compound	symmetry	case	experiment	method	remark	result
scheelite-type CaMoO4	I4_1/a, No. 88	strained +6.75% in shear between [110] and [001]	unstrained CaMoO4 (powellite, tetragonal, I41/a): refractive index = 1.974 (at 589 nm)	G0W0+BSE	-	binding energy of the lowest direct exciton 1.427 eV; energy of the lowest bright exciton 4.491 eV; refractive index at 589 nm with excitons 2.031
V4MoIr5	P4/mmm	-	-	TM	doubtful: it includes the strain energy of another functional's geometry	formation energy -0.45 eV/atom